First-principles data

CoFe in P-6m2, Ti substituting for Fe, 1 in 18; PBEsol+DMFT; maximum PM-phase persistent d-shell moment: 1.650 μB; largest instantaneous d-shell magnetic moment: 2.343 μB